Calculated properties

a-GaZnO (Ga:Zn = 1:2), O atom (bonded to 1 Ga and 3 Zn; 3.42 Å from the defect) at an O vacancy holding one H (charge +1; as H on metal; the missing O was bonded to 1 Ga and 2 Zn; nearest metals Ga at 1.7 Å, Zn at 1.9 Å, Zn at 3.3 Å, Zn at 3.3 Å and Ga at 3.3 Å) by HSE06 on r²SCAN geometries (remark: such values missed their lab check; a learned potential made the glass) => quadrupole coupling C_Q of ¹⁷O 3.79 MHz
aqueous conversion of [Y(H3SiO4)(OH)(H2O)6]⁺ (square antiprismatic, singlet, ligand bound by 1 O, protonated at O ×3) to [Y(H3SiO4)(OH)(H2O)5]⁺ (capped trigonal prismatic, singlet, ligand bound by 1 O, protonated at O ×3), balanced by liquid water; ligand, in any protonation state: silicate by LC-ωPBE-D3(BJ)/SMD//B3LYP-D4 with no outer waters (remark: not checked against measurements) => standard Gibbs energy change at 25 °C -4.6 kJ/mol
gas-phase reaction Mo(MeCp)(CO)2(NO) → Mo(CO)2(NO) + MeCp by a collision-limit estimate on CCSD(T)//PBE0-D3(BJ) (remark: not checked against measurements; a large T1 diagnostic; the program warned about an electronic state) => log10 of an upper bound on the high-pressure rate constant in s⁻¹ (200 °C) -35.7, log10 of an upper bound on the high-pressure rate constant in s⁻¹ (300 °C) -25.8, log10 of an upper bound on the high-pressure rate constant in s⁻¹ (400 °C) -18.8
hydroxylated monoclinic ZrO2(-111), with 4.5 bridging OH per nm², F atom (bonded to B) of intact adsorbed BF3, coverage 0.75 per nm² by r²SCAN on r²SCAN+rVV10 geometries (remark: a bond of the surface opens) => Bader charge of F (ground state) -0.85 e, Bader charge of F (with the core hole, counting its charge) -0.01 e, adsorbate's gain of Bader electrons with the core hole (which overstates the charge transfer) 0.14
rhombohedral perovskite lanthanum aluminate, Mn_Al by r²SCAN with HSE06 band edges (remark: a further charge may be stable; this method missed its lab check) => highest stable charge 1 e, lowest stable charge -1 e
Rh(CH2CHCH2)3 adsorbed on the Rh (111) facet by RPBE//rev-vdW-DF2 (remark: the same calculation in rev-vdW-DF2 missed its lab check) => adsorption energy (negative if bound) 0.42 eV
clean (110) face of SnO2 in the tetragonal rutile structure, etch step *SnCl2 + HCl(g) → *SnCl2-Cl + H (on 1 O) (HCl splitting its H-Cl bond; once the site has reacted with 2 HCl), periodic slab with a lateral area of 1.29 nm² by RPBE//r²SCAN+rVV10 (remark: not checked against measurements; a surface atom is also pulled from its site; other bonds change too; sensitive to the slab's thickness; the product isn't quite the equation's) => reaction energy (from the separated reactants to the product) -1.76 eV
ClF3 on hydroxylated bixbyite Y2O3(111) with 3.1 bridging OH per nm², coverage 0.52 per nm², reacted: split into F2Cl (on O and Y) and F (on Y), 1 Cl-F bond opened by ωB97M-V//r²SCAN+rVV10 (remark: not checked against measurements; other products may be lower) => reactive adsorption energy from the gas (negative if exothermic) -4.69 eV
(0001) face of wurtzite-structure ZnO after hydroxylation, carrying 5.6 OH bridges per nm², surface O atom (bonded to 2 Zn, and to Sn of the adsorbate; 0.2 Å above the adsorbate-free surface's top heavy atom) beside the adsorbed product of the step O-H* + SnMe(NMe2)3 → O-SnMe(NMe2)2* + HNMe2, 0.92 nm⁻² coverage by HSE06 ΔSCF on r²SCAN+rVV10 geometries (remark: its lab check passed, but had no case like this; the slab has an unscreened polarization field; the slab's own field lowers the top's lines by roughly 0.2 eV against the substrate's; the product may have lower forms) => core-level O 1s binding energy (from the vacuum level of the adsorbate-free surface, calibrated to one measured line) 532.24 eV, core-level O 1s binding-energy shift (relative to the substrate's own line) -0.88 eV
magnesium oxide, Sc_Mg–Ti_Mg pair, charge-state-specific ground-state geometry by HSE06 hybrid DFT (remark: the supercell may bias an open shell's anisotropy; not checked against measurements) => lowest principal value of the elastic dipole (positive if it expands the crystal) (charge +1, Fermi level at the valence band top) 5.6 eV, middle principal value of the elastic dipole (positive if it expands the crystal) (charge +1, Fermi level at the valence band top) 7.7 eV, highest principal value of the elastic dipole (positive if it expands the crystal) (charge +1, Fermi level at the valence band top) 9.4 eV
a-InZnO (In:Zn = 1:2), Zn atom (neighbours O at 1.95, 1.97 and 2.04 Å; H at 1.71 Å; nearest metal Zn at 2.89 Å; 1.71 Å from the defect) at an O vacancy holding one H (charge -1; as H on metal; the missing O was bonded to 2 In and 2 Zn; nearest metals Zn at 1.9 Å, In at 2.1 Å, In at 2.3 Å, Zn at 2.7 Å and Zn at 3.2 Å) by HSE06 ΔSCF on r²SCAN geometries (remark: not checked against measurements; a learned potential made the glass; it may ionize in a larger cell; metals trap two of the electrons, and in HSE06 such forms are almost never as stable as charge +1; without the cell's charged background, about 0.2 eV higher per unit of positive charge) => core-level Zn 2p binding-energy shift (relative to its element's mean in the defect-free film) 0.48 eV
amorphous In-Ga-Zn oxide (In:Ga:Zn = 1:1:2), O atom (neighbours Ga at 1.83 Å (which has 4 O), Zn at 1.91 Å (4 O), In at 2.31 Å (6 O); 2.6 Å from the defect) at interstitial H (charge -1; as H on metal; nearest metals Zn at 1.6 Å, Zn at 1.9 Å, Ga at 2.5 Å, Zn at 2.6 Å and Ga at 3.0 Å) by HSE06 on r²SCAN geometries (remark: such values missed their lab check; a learned potential made the glass; usually not the lowest form at this charge) => quadrupole coupling C_Q of ¹⁷O -5.42 MHz, field-gradient asymmetry η 0.84
oxygen-vacancy–nitrogen complex near the interface of a-Al2O3-capped β-Ga2O3(-201), site 1.1 Å deep in the β-Ga2O3 layer from interface 1 by TASK (remark: one site in one model; the same calculation in HSE06 missed its lab check) => transition level above valence band of β-Ga2O3 (+1/0) 0.13 eV, transition level above valence band of β-Ga2O3 (0/-1) 2.24 eV
cubic silicon (Fd-3m), Ge_Si at the 90° Shockley partial, Burgers vector 1/6⟨112⟩, line along ⟨110⟩, glide plane (111), core structure: glide set, with the single-period reconstruction, one defect per 15.4 Å of line by HSE06 on r²SCAN geometries (remark: the same calculation in r2SCAN missed its lab check) => binding energy to the dislocation (positive if they attract, Fermi level 0.1 eV above the valence band) 0.10 eV, binding energy to the dislocation (positive if they attract, Fermi level 0.98 eV above the valence band) 0.10 eV
second intermediate in the aqueous cleavage of the Si-N bond of Si(CH3)(OH)2-NHSiH3 (a cluster model of SiCN) by water (helped by NH3), 3 further explicit waters, etchant at 1 mol/L, associative path; at this point: adduct by B3LYP-D4/C-PCM => Si-N distance (bond to the leaving group) 2.189 Å
aqueous conversion of [Bi(C10H12N2O8)(H2O)2]⁻ (dodecahedral, singlet, ligand bound by 2 amine N and 4 carboxyl O) to [Bi(C10H12N2O8)]⁻ (octahedral, singlet, ligand bound by 2 amine N and 4 carboxyl O), balanced by liquid water; ligand, in any protonation state: ethylenediaminetetraacetate by ωB97M-V/SMD//B3LYP-D4 with no outer waters (remark: not checked against measurements) => standard Gibbs energy change at 25 °C -14.4 kJ/mol
DEZ adsorbed on the clean Ag(111) surface, intact molecule, surface coverage 0.87 nm^-2 by r²SCAN+rVV10 => shortest bond from adsorbate Zn to surface Ag 2.71 Å, largest change in Zn-C bond length on adsorption 0.053 Å
cubic ordered Mg0.75Cd0.25Te (P-43m), Pb_Cd, ordered compound, μ_i set to the pure elements by HSE06 hybrid DFT (remark: not checked against measurements) => formation energy with Fermi level in mid gap 1.07 eV, most stable charge with Fermi level in mid gap 0.00 e, formation energy with Fermi level at valence band top (charge +2) 0.06 eV, formation energy with Fermi level at valence band top (charge +1) 0.29 eV, formation energy with Fermi level at valence band top (charge 0) 1.07 eV
excess Ir atom in non-crystalline Sc2O3, net charge +1, Fermi energy at midgap, cell average over ground-state sites by DD-PBE0 on r²SCAN geometries (remark: not checked against measurements; a learned potential made the glass) => solution energy (against a free Ir atom) -3.95 eV
a Si dangling bond (backed by two Si and one O) near the interface of SiO2 on Si(001), 1.2 Å into the Si from interface 1, total charge 0, reaction: Si-H + HCl → Si-Cl + H2 by r²SCAN + harmonic transition-state theory (remark: one path at one site in one model; only H's modes are counted; no tunnelling; not checked against measurements) => kinetic isotope effect on the reverse rate, hydrogen over deuterium (at 125 °C) 1.5, kinetic isotope effect on the reverse rate, hydrogen over deuterium (at 400 °C) 1.7
amorphous Al2O3 with 7.2 F per nm², surface Al atom (bonded to 4 O and F; 6.3 Å below the adsorbate-free surface's top heavy atom) beside intact adsorbed MgCp2, coverage 0.90 per nm² by r²SCAN ΔSCF on r²SCAN+rVV10 geometries (remark: its lab check passed, but had no case like this; one small patch, and a learned potential made the glass; the surface is metastable, as it has a lower form; partly dissociated, with a bond stretched by over 18%; a bond of the surface opens) => core-level Al 2p3/2 binding-energy shift (relative to the substrate's own line) -0.45 eV, initial-state part of the Al 2p3/2 shift (relative to the substrate's own line) -0.42 eV, final-state (screening) part of the Al 2p3/2 shift (relative to the substrate's own line) -0.03 eV
amorphous In-Ga-Zn-O (In:Ga:Zn = 1:4:1), O atom (bonded to 3 Ga; 3.91 Å from the defect) at interstitial H (charge +1; as a hydroxyl; nearest metals Zn at 2.4 Å, Ga at 2.5 Å, Ga at 2.5 Å, In at 2.7 Å and In at 2.8 Å) by r2SCAN meta-GGA (remark: not checked against measurements; a learned potential made the glass; without the cell's charged background, about 0.2 eV higher per unit of positive charge; with the core hole its sign may differ) => initial-state O 1s binding-energy shift (relative to its element's mean in the defect-free film) -0.30 eV, initial-state O 1s binding-energy shift (relative to the same atom without the defect) 0.10 eV
reaction Ru(C6H6)(chd)* → Ru(chd)* + C6H6* on Ru(0001) precovered with 7.5 CO per nm², 1.59 nm² cell, chd: 1,3-cyclohexadiene by harmonic transition-state theory on r²SCAN+rVV10//rev-vdW-DF2 (remark: the same calculation in rev-vdW-DF2 missed its lab check on clean surfaces' barriers; the path may rise further; any barrier to entering the layer is left out; only an estimate, as no saddle converged; may be too fast, as any rise to the separated fragments isn't counted) => log10 of the reaction probability per collision from the gas (300 °C, if the layer doesn't block it) 0.0
NiCl2(10-14), ligand transfer Cl* + Hdmae → dmae* + HCl (dmae = 2-dimethylaminoethoxide), which hands dmae to a top Ni atom (originally bonded to 5 Cl), 1.44 nm² cell by HSE06-D3(BJ)//r²SCAN+rVV10 (remark: r2SCAN+rVV10 missed its lab check on barriers; a higher saddle may lie on the way; a lower path may exist; the barrier may be largely the molecule's release from another site) => activation barrier (from the adsorbed state) 1.72 eV, transition-state energy (relative to the separated reactants) 0.34 eV, reverse barrier (from the adsorbed products) 0.89 eV